First-principles data

Formula, Symmetry, Case, Theory, Remark, Result
CeAu2Al, Fm-3m, -, PBEsol+SOC, "doubtful: the average over energy may be far from the value at the Fermi level itself, and can even change the other way", electronic DOS in a window of about ±0.2 eV centered on the Fermi energy 1.424 states/eV per atom
CoAsTe, Pmn21, -, DFT-r2SCAN, -, electronic DOS in a window of about ±0.2 eV centered on the Fermi energy 0.213 states/eV per atom; G_VRH 82.69 GPa; isotropic Young's modulus in the Voigt–Reuss–Hill (VRH) scheme 199.9 GPa; VRH Poisson's ratio 0.209; isotropic aggregate VP 5.343 km s⁻¹; polycrystalline transverse sound velocity 3.241 km s⁻¹
TiTa2Nb3, P4/mmm, "+3% uniaxial strain along [110], other dimensions held", DFT-PBEsol, -, electronic DOS in a window of about ±0.2 eV centered on the Fermi energy 1.680 states/eV per atom; strain energy 10.67 meV atom⁻¹; stress along the uniaxial loading direction (positive for tension) 6.166 GPa
Sc2SbBi, P63/mmc, "+1.5% biaxial strain in the (0001) plane, other dimensions held", DFT-HSE06, -, electronic DOS in a window of about ±0.2 eV centered on the Fermi energy 0.139 states/eV per atom; strain energy 5.450 meV atom⁻¹; average in-plane stress (σxx + σyy)/2 (tensile > 0) 2.122 GPa
Hf2Ge, I4/mcm, +4.5% shear strain between [001] and [110], TASK, -, electronic DOS in a window of about ±0.2 eV centered on the Fermi energy 0.276 states/eV per atom
SrCaCu2Ga2, P-3m1, -, DFT-HSE06, -, electronic DOS in a window of about ±0.2 eV centered on the Fermi energy 0.534 states/eV per atom
β-W-type Nb3In, -, at 12 GPa, r2SCAN+SOC, -, electronic DOS in a window of about ±0.2 eV centered on the Fermi energy 1.357 states/eV per atom
HfTiSn2, P4/mmm, -, r2SCAN-L, -, electronic DOS in a window of about ±0.2 eV centered on the Fermi energy 0.539 states/eV per atom; Fermi-surface average of vF 4.422 10⁵ m/s
TaAgPtPd, I-4m2, on the lattice of TaRhPtPd, r2SCAN+SOC, -, electronic DOS in a window of about ±0.2 eV centered on the Fermi energy 0.861 states/eV per atom; Fermi-surface average of vF 2.416 10⁵ m/s
GaAl4N2As3, R3m, +1.5% biaxial strain in the (0001) plane, AM05, -, electronic DOS in a window of about ±0.2 eV centered on the Fermi energy 0.059 states/eV per atom; strain energy 4.017 meV atom⁻¹; average in-plane stress (σxx + σyy)/2 (tensile > 0) 2.490 GPa
SrLaAu2P2, P-3m1, -, DFT-r2SCAN, -, electronic DOS in a window of about ±0.2 eV centered on the Fermi energy 0.344 states/eV per atom; isotropically averaged Drude plasma energy 2.523 eV; ωp (basal plane) 2.992 eV; Drude plasma energy ħω_p along the c axis 1.096 eV; ⟨ρλ⟩ (orientational average) 31.71 10⁻¹⁶ Ω m²; (ρλ)_ab 23.12 10⁻¹⁶ Ω m²
W2AuPd3, Pmm2, +2.4% uniaxial strain along [001], DFT-HSE06, -, electronic DOS in a window of about ±0.2 eV centered on the Fermi energy 0.403 states/eV per atom; strain energy 7.883 meV atom⁻¹; stress along the uniaxial loading direction (positive for tension) 6.744 GPa